Simulation summary

Calculations on double perovskite calcium magnesium tungstate with r2SCAN yield a density ρ of 5.53 g/cm³, an energy relative to competing phases of -28 meV atom⁻¹ and a cohesive energy (E_coh) of 6.10 eV atom⁻¹.
Calculations on a (112)-oriented surface of stannite copper zinc germanium sulfide with r2SCAN (remark: may be polar) yield a surface energy of 0.59 J m⁻².
With r2SCAN, we obtain for a (0001)-oriented surface of YFe3 (R-3m, #166) a work function φ of 2.84 eV.
With r²SCAN+rVV10, we obtain for CsRbSc2O4 (Pc, #7) a bulk modulus B of 49 GPa.
Calculations on Li4Sr2YAlSiN6 (Cm, #8) with r2SCAN yield a magnetic moment of 0.00 Bohr magnetons per atom.
With HSE06, we obtain for PbCdTeO6 (P321, #150) a calculated band gap Eg of 0.82 eV.
Calculations on KCu32Ag6 (P-3m1, #164) with r2SCAN yield a density ρ of 8.16 g/cm³, an energy relative to competing phases of 55 meV atom⁻¹, a cohesive energy (E_coh) of 3.60 eV atom⁻¹ and a DOS at EF of 0.28 per eV per atom.
With r2SCAN, we obtain for LiBiMg7Sn3O16 (P1, #1) a bulk modulus B of 133 GPa.
With r2SCAN, we obtain for Hf9C4N6 (P-1, #2) a heat of formation of -1.58 eV atom⁻¹.
When SnO2 (P42/mnm) is measured, the band gap is 3.5 eV (approximate). With DD-RSH-CAM with spin-orbit coupling, we obtain for rutile tin dioxide (P42/mnm, #136) a calculated band gap Eg of 4.14 eV.
With r²SCAN+U, we obtain for Cs3MoO5 (Ibam, #72) a volume per atom of 23.4 Å3/atom.
Calculations on Zr4SbN3 (P63/mmc) with r2SCAN yield a heat of formation of -1.55 eV atom⁻¹.